With r²SCAN+rVV10, we obtain for Rb2SnBr4 in Cmce a density of 3.69 g/cm³, an E_compound − E_competing phases of 42 meV/atom and a cohesive energy per atom of 3.06 eV per atom.
Calculations on Ni4Sb2O9 in Cc with r²SCAN+U yield a density of 6.48 g/cm³ and an E_compound − E_competing phases of 37 meV/atom.
With DFT-PBE, we obtain for V2Fe5 in P6/mmm a magnetization M of 0.02 μB/atom.
Calculations on Mn3CrO6 in Ia-3 with DFT-HSE06 yield a volume of 10.3 Å³/atom.
Calculations on CsNaAg4Te3 in P4/mmm with r²SCAN+rVV10 yield a magnetization M of 0.00 μB/atom.
Calculations on Fe3Rh in Pm-3m with DFT-r2SCAN yield a volume of 12.9 Å³/atom.
With DFT-r2SCAN, we obtain for TlPbF6 in Amm2 a formation energy from the elements of -2.06 eV per atom.
With DFT-HSE06, we obtain for K2BaO2 in I-42d a volume of 23.1 Å³/atom.
With the RPA on formation and cohesion (on PBEsol's orbitals), we obtain for BaTl2 in Imma a RPA energy of formation ΔE_f of -0.43 eV per atom and an atomisation energy per atom within the random phase approximation (RPA) of 2.44 eV per atom.
Calculations on Ag3PS4 (silver thiophosphate) in Pmn2_1 with r²SCANh yield a formation energy from the elements of -0.30 eV per atom.
With r²SCAN+rVV10, we obtain for BaGa2SiSe6 in P1 a volume of 26.2 Å³/atom.
Calculations on BaMn2AcO6 in Fm-3m with r²SCAN+U yield a volume of 12.3 Å³/atom.